Calculated properties

[SG4] MgCu4Tl (space group F-43m): compression modulus = 108 GPa
[revTPSS] Mo5Sc (space group Cmmm): D(E) averaged from about 0.2 eV below to about 0.2 eV above EF = 0.576 states/eV per atom
[LDA] AlIn2O6Sc (space group R-3): calculated electronic band gap = 2.33 eV
[PBEsol] Cd2HgTe4Zn (space group R3m) (remark: doubtful: the gap is so narrow that the bands may be inverted): harmonic average of the effective mass of holes over crystal directions = 0.062 m_0
[HSE06+D3(BJ)] TiSn2S6 (space group P-31m): elastic stiffness constant C33 = 43.09 GPa, elastic stiffness constant C44 = 13.72 GPa, Poisson's ratio νH in the Hill approximation = 0.245
[HSE06] PdPt2Sb2 (space group R-3m), -1% uniaxial strain along [1-100]: calculated electronic band gap = 0.00 eV
[HSE03] Fe2PbS4 (space group I4/m): lowest optical phonon frequency at Γ (imaginary shown as negative) = -61.09 cm^-1
[HSE06] B2CrFe (space group Amm2): magnetization M = 0.94 μB per atom
[PBEsol] AsF4K (space group C2), ε_biax = -0.75% in the (001) plane: mean atomic volume = 17.2 Å3/atom
[r2SCAN] AlCr2Fe (space group Pmmm), ε_biax = +1.2% in the (001) plane: D(E) averaged from about 0.2 eV below to about 0.2 eV above EF = 0.632 states/eV per atom, Fermi velocity averaged over the Fermi surface = 2.475 10⁵ m/s, spin polarisation in the vicinity of the Fermi level = -63.93 %, maximum site-projected spin moment = 2.673 μ_B, elastic strain energy = 18.18 meV per atom, average of the two in-plane principal stresses (tension taken as positive) = -0.290 GPa
[PBEsol] KScTe2 (space group R-3m): Γ-point frequency of the computational cell's topmost phonon branch = 237.8 cm^-1
[r2SCAN] AgScSe2 (space group P-3m1): mean atomic volume = 21.8 Å3/atom
[r2SCAN] AlCuNi2 (space group Pmmm): compression modulus = 185 GPa
[r2SCAN] AlB2GaInN5 (space group Cm), ε_biax = -2.4% in the (001) plane: lowest optical phonon frequency at Γ (imaginary shown as negative) = 111.9 cm^-1, average high-frequency dielectric constant = 5.460, zero-frequency electronic refractive index (directional average) = 2.337
[PBEsol] C2SiTi (space group P-4m2), ε_[001] = +2%, uniaxial: lowest optical phonon frequency at Γ (imaginary shown as negative) = 129.9 cm^-1
[MACE-MPA-0 (machine-learned potential)] Al5Cu (space group Pmmm): lowest optical phonon frequency at Γ (imaginary shown as negative) = 83.97 cm^-1
[MACE-MPA-0 (machine-learned potential)] Fe2Pt (space group Cmmm): lowest optical phonon frequency at Γ (imaginary shown as negative) = 92.96 cm^-1
[HSE06] IrRuSc2 (space group Fm-3m): D(E) averaged from about 0.2 eV below to about 0.2 eV above EF = 0.387 states/eV per atom, Fermi velocity averaged over the Fermi surface = 9.025 10⁵ m/s
[r2SCAN+D3(BJ)] Be4Cd2S5Se (space group R3m): harmonic average of the effective mass of holes over crystal directions = 0.753 m_0
[PBEsol] AlSc2Zn (space group P4/mmm), ε_biax = +2% in the (110) plane: lowest optical phonon frequency at Γ (imaginary shown as negative) = 147.0 cm^-1
[HSE06] BaGa2LaZn2 (space group P-3m1): compression modulus = 44 GPa
[HSE06] ScGa2Al2N5 (space group R3m), -1% biaxial strain in the (0001) plane: a-axis lattice constant = 3.157 angstrom, length of lattice vector c = 39.55 angstrom, ρ_calc = 4.500 g/cm3, average nearest-neighbor distance ⟨dNN⟩ = 1.925 angstrom, minimum first-shell coordination distance d_min of N = 1.884 angstrom, distance from nitrogen to the furthest atom in its first coordination sphere = 2.122 angstrom
[PET-MAD-S 1.6 (machine-learned potential)] PbMg3Se2Te2 (space group Amm2): mean atomic volume = 31.4 Å3/atom
[r2SCAN] Cd2MgSn2Te5 (space group I-4m2): harmonic average of the effective mass of holes over crystal directions = 0.578 m_0
[PBEsol] Ag4GaInLi2 (space group Cmmm), using the Ag4Zn2InGa cell parameters: lowest optical phonon frequency at Γ (imaginary shown as negative) = 51.71 cm^-1
[HSE06] SrMgAu2Sn2 (space group P-3m1), on the lattice of SrMgAu2Ga2: lowest optical phonon frequency at Γ (imaginary shown as negative) = 52.10 cm^-1
[PBEsol] Fr2KH3 (space group I4/mmm): mean atomic volume = 28.8 Å3/atom
[MACE-MPA-0 (machine-learned potential)] Rb2MnI4 (space group I4/mmm): Hill shear modulus = 8.03 GPa, aggregate Young's modulus Y (VRH) = 20.41 GPa, Γ-point frequency of the computational cell's topmost phonon branch = 140.2 cm^-1, Poisson's ratio νH in the Hill approximation = 0.272, longitudinal acoustic velocity (polycrystalline average) = 2.574 km s⁻¹, aggregate shear-wave velocity VS = 1.441 km s⁻¹
[PBEsol] Au2BaTe4Ti (space group I222): effective mass of electrons = 0.58 m_0
[PBE0-1/3] Rh2O3(II)-type In2O3, ε_biax = +3% in the (010) plane: lowest optical phonon frequency at Γ (imaginary shown as negative) = 95.87 cm^-1
[PBEsol] MnPt8 (space group I4/mmm), [100], [001] shear strain component = +6.75%: lowest optical phonon frequency at Γ (imaginary shown as negative) = 92.31 cm^-1
[r2SCAN+D4] CsZnBiF6 (space group P312), -1.5% biaxial strain in the (10-10) plane: elastic strain energy = 0.618 meV per atom, average of the two in-plane principal stresses (tension taken as positive) = -0.326 GPa